Computed values

1. Hg2Mg3S4Se (R3m, #160): DFT (PBEsol) calculated Eg 0.5 eV
2. intermetallic Ag12CuAu (Cmmm, #65), +1% uniaxial deformation along [100]: r2SCAN meta-GGA cell parameter a 4.111 Å, b 28.42 Å, unit-cell parameter c 4.064 Å, D_calc 10.88 g cm⁻³, ⟨dNN⟩ 2.857 Å, minimum distance from Au to its nearest neighbors 2.816 Å
3. scandium zinc silicide Sc3Zn4Si4 (Immm, #71), -1.2% uniaxial deformation along [010]: r2SCAN meta-GGA cell parameter a 3.993 Å, b 6.469 Å, unit-cell parameter c 13.79 Å, D_calc 4.745 g cm⁻³, ⟨dNN⟩ 2.528 Å, minimum distance from Zn to its nearest neighbors 2.382 Å
4. molybdenum germanide Mo2Ge3 (C2/m, #12): r2SCAN meta-GGA D_calc 8.876 g cm⁻³, ⟨dNN⟩ 2.631 Å, cell parameter a 8.668 Å, b 3.234 Å, unit-cell parameter c 6.584 Å, conventional-cell β 123.8 °